| Formula | Symmetry | Functional | Energy of mixing from AgHgAsS3 and AgCdAsS3 in the Cc structure [meV/atom] |
|---|---|---|---|
| Ag2CdHgAs2S6 | P1 | optB88-vdW | 0.340 |